Calculations on rhombohedral Ti₃Co₂Cu₂Sb₄ (No. 160) with r2SCAN meta-GGA yield an enthalpy of formation of -0.44 eV atom⁻¹.
Calculations on orthorhombic PbPtO₂ (No. 63) with r2SCAN meta-GGA yield an enthalpy of formation of -0.73 eV atom⁻¹.
Calculations on monoclinic sodium orthoniobate (No. 12) with r2SCAN+rVV10 yield an enthalpy of formation of -2.47 eV atom⁻¹.
Calculations on rhombohedral HgGa₂Si₂Se₂ (No. 166) with r2SCAN+rVV10 yield an enthalpy of formation of -0.35 eV atom⁻¹.
With r2SCAN meta-GGA, we obtain for Ti2NbB6 (P6/mmm) an enthalpy of formation of -1.01 eV atom⁻¹.
Calculations on La5PdSe4 (I4/mmm) with r2SCAN+rVV10 yield an enthalpy of formation of -1.95 eV atom⁻¹.
With r2SCAN+rVV10, we obtain for hexagonal TaWAs₂ (No. 187) an enthalpy of formation of -0.27 eV atom⁻¹.
Calculations on tetragonal MgZnCl₄ (No. 110) with r2SCAN meta-GGA yield an enthalpy of formation of -1.72 eV atom⁻¹.